At the rev-vdW-DF2 level, the reaction Ru(cod)(CO)* → Ru(CO)* + cod* on Ru(0001) (cod: 1,5-cyclooctadiene) (remark: this method missed its lab check; the barrier may be too low, as DFT didn't follow the whole path; DFT didn't follow the whole path) shows an E$_{a}$ from the adsorbed reactant of 1.24 eV. At the rev-vdW-DF2 level, the reaction HN(CH3)2* → N(CH3)2* + H* on Mo(321) (remark: this method missed its lab check) shows an E$_{a}$ from the adsorbed reactant of 0.64 eV and a TS energy vs. gas-phase reactant of -0.79 eV.